{"compound": "DyCuS2", "space_group": "Pnma, no. 62", "method": "r2SCAN", "Dy RMS displacement per axis at 298 K [Å]": 0.090, "Cu RMS displacement per axis at 298 K [Å]": 0.130, "S RMS displacement per axis at 298 K [Å]": 0.092}
{"compound": "ZnAl2Te3Se", "space_group": "P1", "method": "r2SCAN and r2SCAN+rVV10", "remark": "signs depend on the cell's orientation", "electronic part of the linear electro-optic coefficient r41 [pm/V]": -2.68, "electronic part of the linear electro-optic coefficient r52 [pm/V]": -2.67, "electronic part of the linear electro-optic coefficient r63 [pm/V]": -2.69, "electronic part of the linear electro-optic coefficient r51 [pm/V]": 0.35, "electronic part of the linear electro-optic coefficient r23 [pm/V]": -0.43, "electronic part of the linear electro-optic coefficient r43 [pm/V]": -0.31}
{"compound": "cubic trihafnium tetranitride", "method": "r2SCAN", "heat capacity per unit mass at room temperature [J/g·K]": 0.228}
{"compound": "rock-salt BaO", "space_group": "Fm-3m", "system": "holes", "method": "r2SCAN+SOC", "S at carrier concentration 1e+18 cm⁻³ and T = 600 K [uV/K]": 764, "S at carrier concentration 1e+19 cm⁻³ and T = 600 K [uV/K]": 566, "S at carrier concentration 1e+20 cm⁻³ and T = 600 K [uV/K]": 369, "S at carrier concentration 1e+21 cm⁻³ and T = 600 K [uV/K]": 188}